{"formula": "InHf₄N₃", "sg": "P6̄m2, No. 187", "xc": "DFT (r2SCAN)", "D_calc [g cm⁻³]": 12.71, "energy above the convex hull of competing phases [meV per atom]": 59, "crystal binding energy relative to isolated atoms [eV atom⁻¹]": 6.74, "DOS at EF [per eV per atom]": 0.12}
{"formula": "β-LaNi₅H₇", "xc": "DFT (r2SCAN)", "D_calc [g cm⁻³]": 6.88, "energy above the convex hull of competing phases [meV per atom]": 80, "crystal binding energy relative to isolated atoms [eV atom⁻¹]": 3.59, "DOS at EF [per eV per atom]": 0.31}
{"formula": "spinel Y₂MgSe₄", "xc": "DFT (r2SCAN)", "D_calc [g cm⁻³]": 4.37, "energy above the convex hull of competing phases [meV per atom]": 2, "crystal binding energy relative to isolated atoms [eV atom⁻¹]": 4.85}
{"formula": "Zn2VN3", "sg": "Cmc21", "xc": "DFT (r2SCAN)", "D_calc [g cm⁻³]": 5.40, "energy above the convex hull of competing phases [meV per atom]": -125, "crystal binding energy relative to isolated atoms [eV atom⁻¹]": 4.26}
{"formula": "V₃SCl₇", "sg": "P3m1, No. 156", "xc": "r2SCAN+rVV10", "D_calc [g cm⁻³]": 3.07, "energy above the convex hull of competing phases [meV per atom]": 16, "crystal binding energy relative to isolated atoms [eV atom⁻¹]": 4.07}
{"formula": "wurtzite-derived Zn2SbN3", "sg": "Cmc21", "xc": "DFT (r2SCAN)", "D_calc [g cm⁻³]": 6.32, "energy above the convex hull of competing phases [meV per atom]": 64, "crystal binding energy relative to isolated atoms [eV atom⁻¹]": 3.29}
{"formula": "Rh₅Ge₃", "sg": "Pbam, No. 55", "measured": "density 10.6 g/cm³ (orthorhombic, pycnometry)", "xc": "DFT (r2SCAN)", "D_calc [g cm⁻³]": 10.72, "energy above the convex hull of competing phases [meV per atom]": 25, "crystal binding energy relative to isolated atoms [eV atom⁻¹]": 5.33, "DOS at EF [per eV per atom]": 0.61}
{"formula": "ZrNbTe₄", "sg": "C2/m, No. 12", "xc": "DFT (r2SCAN)", "D_calc [g cm⁻³]": 6.35, "energy above the convex hull of competing phases [meV per atom]": 50, "crystal binding energy relative to isolated atoms [eV atom⁻¹]": 4.29, "DOS at EF [per eV per atom]": 0.49}